First-principles data

When SrLa2I6 [Fmmm] (no spin) is calculated with r2SCAN+rVV10, the crystallographic density Dx is 5.62 g/cm3, the cohesive energy (E_coh) is 3.79 eV atom⁻¹ and the DOS at the Fermi level is 0.498 per eV per atom. We ran r2SCAN+U on Co1 I1 K1 O6 [P312] and found that its crystallographic density Dx is 4.10 g/cm3 and its energy above the lowest-energy combination of other phases is 19 meV atom⁻¹.